Computed values

Task: estimate the Boltzmann equation in r²SCAN+U result for monoclinic AlO4W [C2/m, no. 12] (temperature: 300, grain: 20).
Answer: r2SCAN+U BTE lattice thermal conductivity κ_lat at 300 K, averaged over x, y and z 32.32 W/(m K), lowest directional κL at 300 K (r2SCAN+U, phonon BTE) 18.60 W/(m K), r2SCAN+U Boltzmann-transport phonon thermal conductivity anisotropy factor (highest/lowest direction) at T = 300 K 2.39, average phonon linewidth-to-frequency ratio at 300 K from the Boltzmann transport equation with r2SCAN+U 0.90 %, proportion of κ_lat due to intermode phonon tunnelling at 300 K (Boltzmann transport, r²SCAN+U) 1.00 % and average κ_lat (r2SCAN+U, 300 K, grain size 20 nm) 9.5 W/(m K)

Task: estimate the r2SCAN meta-GGA result for the (001) surface plane of orthorhombic H3Pd4 [Cmmm, no. 65].
Answer: E_surf 1.07 J m-2